DFT results

Formula	Space group	System	Theory	Remark	Result
Au3Zn	R-3m	-	r2SCAN meta-GGA	-	DOS near E_F (about ±0.4 eV) 0.261 states/eV per atom
Mg3 Ni1 O4	Cmmm, No. 65	-	HSE06 hybrid DFT	-	G_VRH 127.1 GPa; aggregate Young's modulus Y (VRH) 308.0 GPa; largest atomic spin magnetic moment 1.732 μ_B; ν_H 0.211; longitudinal wave speed c_L in a polycrystal 8.876 km s⁻¹; transverse elastic wave velocity in the polycrystal 5.370 km s⁻¹
rock-salt CeN	-	-	DFT (PBEsol)	doubtful	DOS near E_F (about ±0.4 eV) 1.617 states/eV per atom
Bi4 U3	I-43d, No. 220	Sn substitutional on Bi, doped with 12.5% tin	DFT-LDA	-	DOS near E_F (about ±0.4 eV) 2.966 states/eV per atom; near-E_F spin polarization 77.31 %; M_tot per cell 11.92 μ_B; largest atomic spin magnetic moment 1.866 μ_B